DFT results

trigonal Cu2TeSe6 [P-31m, no. 162] by AM05 => E_form 0.01 eV atom⁻¹
tetragonal HfGeSe4 [I41/a, no. 88] by r²SCAN => E_form -0.70 eV atom⁻¹
cubic WPt7 [Fm-3m, no. 225] by OFR2 => E_form -0.06 eV atom⁻¹
NaLi3O4 [P-1], P-1 order with 44% unlike pairs by PBEsol (remark: doubtful: a label or description may not fit the structure that was computed) => E_form -1.33 eV atom⁻¹
orthorhombic CaLaGaGe [Amm2, no. 38] by vdW-DF3-opt1 => E_form -0.73 eV atom⁻¹
tetragonal Ca3Ga2O6 [I4/mmm, no. 139] by LDA (remark: doubtful: it includes the strain energy of another functional's geometry) => E_form -2.79 eV atom⁻¹
orthorhombic Au3Al [Immm, no. 71] by r²SCAN+rVV10 => E_form -0.22 eV atom⁻¹
tetragonal Sc2Ni9Ga [P4/mmm, no. 123] by PBEsol => E_form -0.38 eV atom⁻¹
tetragonal Au2CuIn [I4/mmm, no. 139] by SevenNet-l3i5 (machine-learned potential) => E_form -0.10 eV atom⁻¹
hexagonal LaCo3CuC [P6/mmm, no. 191] by r²SCAN => E_form -0.07 eV atom⁻¹
Pd4PtTe [C2/m] by PBEsol => E_form -0.17 eV atom⁻¹
rhombohedral MoGa [R-3m, no. 166] by r²SCAN-L => E_form 0.09 eV atom⁻¹